| crystal | case | functional | NQCC of ¹¹⁵In [MHz] | site spin magnetisation (Voronoi-cell integration) [electrons] |
|---|---|---|---|---|
| bixbyite In₂O₃ | substitutional palladium impurity at the indium site, charge 0, spin 1/2, on the In site with 6 O at a mean 2.18 Å, about Ci symmetry, nucleus: In with 6 O at 2.12 to 2.23 Å, 3.81 Å from the atom with the most spin, mean of 2 alike | PBEsol on HSE06 geometries | -116 | 0.001 |